Simulation summary

Calculations on Se8S [C2] with r²SCAN yield a formation enthalpy of 0.0 eV atom⁻¹.
With r2SCAN+U, we obtain for CdMn3In8O16 [P-4m2] a formation enthalpy of -1.9 eV atom⁻¹.